DFT results

PET-OMat-S (machine-learned potential) predicts that Pb<sub>5</sub>SnSeTe<sub>5</sub> in Pm, #6 has a formation energy per atom of -0.41 eV atom⁻¹. r2SCAN predicts that a gamma-copper(I) iodide(110) slab (6.3 Å thin film) has an E<sub>surf</sub> of 0.10 J m⁻². HISS predicts that Pb3SnSe4 in P4/mmm has a calculated minimum vertical band gap of 0.324 eV. HSE06 predicts that a Co<sub>Al</sub> center in AlRbC<sub>2</sub>O<sub>6</sub> in R-3, #148 (site fraction 1/4) (remark: doubtful: it includes the strain energy of another functional's geometry) has an energy of substitution of 5.04 eV. PBEsol gives AuPtCa<sub>2</sub> in P2<sub>1</sub>/m, #11 a near-Fermi-level density of states (DOS, window half-width ≈ 0.2 eV) of 0.338 states/eV per atom. r2SCAN predicts that a neutral V vacancy (site 1 of 2) in Nb3WV2C6 in Pm (24-atom cell, from the pure elements) has an energy of formation of 4.42 eV. r2SCAN-L predicts that Cu substituting for Au (site 1 of 2) in AuAg2 in P-62m (1 in 9) has a near-Fermi-level density of states (DOS, window half-width ≈ 0.4 eV) of 0.268 states/eV per atom. PET-OMat-S (machine-learned potential) gives FeSc<sub>5</sub> in P-1, #2 a compression modulus of 56 GPa. LDA predicts that Te substituting for As in GaAlPAs in Pmm2 (25% Te) has a calculated largest spacing between adjacent energy levels near the Fermi level of 0.680 eV and a calculated energy gap between occupied and unoccupied states of 0.000 eV. HISS gives a (100) thin film of TiHfC<sub>2</sub> (t<sub>film</sub> ≈ 10 Å, surface ∥ parent {110}_cubic, outermost Ti → Mo) a near-Fermi-level density of states (DOS, window half-width ≈ 0.2 eV) of 0.285 states/eV per atom. BEEF-vdW gives a Ga<sub>2</sub>Ta<sub>3</sub>Zr(110) slab in Fmm2, #42 (8.9 Å thin film) (remark: doubtful: it includes the strain energy of another functional's geometry) an E<sub>surf</sub> of 2.22 J m⁻². r2SCAN+D3(BJ) gives Hf4Ni4BiSb3 in Fmm2 (remark: doubtful: the average over energy may be far from the value at the Fermi level itself, and can even change the other way) a near-Fermi-level density of states (DOS, window half-width ≈ 0.4 eV) of 0.542 states/eV per atom. PBEsol gives a neutral Ag vacancy in Sc4Ir3Ag in P4/mmm (32-atom cell) (remark: doubtful) a near-Fermi-level density of states (DOS, window half-width ≈ 0.4 eV) of 0.503 states/eV per atom. PBEsol gives FeMoTi<sub>2</sub> in P4/mmm, #123 a Debye characteristic temperature from elastic data of 421.5 K. PBEsol gives an Ag<sub>Cu</sub> center in Al<sub>4</sub>CuTi in I4/mmm, #139 (site fraction 1/4) an a-axis length of 6.350 angstrom, a c of 5.522 angstrom, an avg. dopant–NN distance (10 neighbors) of 2.714 angstrom and a relative variation of the volume per atom of 1.787 %. HSE06 gives a (10-10) film of Mg3Y2Au4 (about 8 Å thick (on the ordered crystal's own axes)) a near-Fermi-level density of states (DOS, window half-width ≈ 0.2 eV) of 0.416 states/eV per atom.